ScCo2 (Fd-3m), neutral Co vacancy, 24-atom cell by BEEF-vdW => near-Fermi-level density of states (DOS, window half-width ≈ 0.4 eV) 1.103 states/eV per atom, near-E_F spin polarization -46.67 %, net magnetic moment of the simulation cell (spin only) 13.34 Bohr magnetons, largest on-site spin moment 1.204 Bohr magnetons
Sc4Pd2NiZn (R-3m), neutral Ni vacancy, 32-atom cell by SG4 => near-Fermi-level density of states (DOS, window half-width ≈ 0.4 eV) 0.781 states/eV per atom
rhombohedral CaYB₂O₆ (No. 148), substitutional Al impurity at the B site (AlB), sublattice concentration 1/8 by PET-OMat-S (machine-learned potential) => substitution energy 0.1 eV
Sr2Cu4GeAs3 (P-4m2), neutral Cu vacancy (site 3 of 3), 30-atom cell by HSE06 hybrid DFT => near-Fermi-level density of states (DOS, window half-width ≈ 0.4 eV) 0.269 states/eV per atom
monoclinic Ba₅SrSO₅ (No. 8) by r2SCAN meta-GGA => effective mass of electrons 0.55 mₑ
NaH (Fm-3m), (001) surface, 7.2 Å film by HSE06@PBE => electron affinity χ 0.8 eV
Ca3Ga3Si (P-1) by r2SCAN meta-GGA => unit-cell edge length a 4.253 Å, cell length b 5.960 Å, unit-cell parameter c 14.10 Å
orthorhombic calcium chromium boride CaCr₂B₆ (No. 71) by MACE-MPA-0 (machine-learned potential) => formation energy -0.4 eV atom⁻¹
triclinic In₂TeS₅ (No. 1) by DFT (PBEsol) (remark: doubtful) => harmonic mean of the directional hole effective masses 1.841 mₑ
monoclinic lead tin oxide PbSnO₃ (No. 12), (100) facet, 12.6 Å thin film by SevenNet-l3i5 (machine-learned potential) => surface energy per unit area 0.4 J/m2
Ti2FePtSb2 (I-42d), (110) surface, 6.4 Å film by HISS => electron affinity χ 4.0 eV
In3PAs2 (Imm2) by SevenNet-0 (machine-learned potential) => formation energy -0.2 eV atom⁻¹
monoclinic intermetallic Au₄In (No. 12), neutral interstitial Kr atom (Krᵢ), calculated in a cell of 30 atoms by r2SCAN meta-GGA => maximum host-atom displacement 1.796 Å
tetragonal intermetallic Sc₃NiZn₂ (No. 123) by MACE-MPA-0 (machine-learned potential) => bulk modulus K 78 GPa
tetragonal intermetallic Hf₄ZrRh (No. 123), substitutional Y impurity at the Hf site (YHf) (12-fold site), doped with 25% yttrium by r2SCAN meta-GGA => near-Fermi-level density of states (DOS, window half-width ≈ 0.4 eV) 1.236 states/eV per atom
InB3N4 (P3m1) by DFT (PBEsol) => volume per atom 8 Å³/atom